cobalt disilicide (CoSi2) [Fm-3m, #225], Ar at a vacancy trap on the Co sublattice, Ar next to 8 Si; r²SCAN (remark: not checked against measurements); binding energy of interstitial Ar to the vacancy (positive if they attract, without zero-point energy) 1.68 eV; binding energy of interstitial Ar to the vacancy (positive if they attract, with zero-point energy) 1.68 eV
Al1 Mo3 [Pm-3n, #223], Ar at a vacancy trap on the Al sublattice, Ar next to 12 Mo; PBEsol on rescaled r2SCAN geometries (remark: not checked against measurements); binding energy of interstitial Ar to the vacancy (positive if they attract, without zero-point energy) 6.11 eV; binding energy of interstitial Ar to the vacancy (positive if they attract, with zero-point energy from r2SCAN) 6.15 eV
Al1 Os1 [Pm-3m, #221], Ar at a vacancy trap on the Al sublattice, Ar next to 7 Al and 4 Os, one Os atom moved from its own site to a site of Al; r²SCAN (remark: not checked against measurements; the small cell strains the interstitial, raising its energy; the lone vacancy reconstructs, with one Os atom moved from its own site to a site of Al); binding energy of interstitial Ar to the vacancy (positive if they attract, without zero-point energy) 6.30 eV; binding energy of interstitial Ar to the vacancy (positive if they attract, with zero-point energy) 6.31 eV
WN [Pm-3m], Ar trapped at a vacancy of W, Ar next to 3 W and 7 N, host N displaced off the lattice sites; r2SCAN+rVV10 on rescaled r2SCAN geometries (remark: not checked against measurements; the lowest interstitial has a host atom off its site, which may take a high barrier to reach; in the undisturbed crystal it would dissolve less, bind to vacancies much more strongly and perhaps move faster; the small cell strains the interstitial, raising its energy); binding energy of interstitial Ar to the vacancy (positive if they attract, without zero-point energy) 5.85 eV; binding energy of interstitial Ar to the vacancy (positive if they attract, with zero-point energy from r2SCAN) 5.85 eV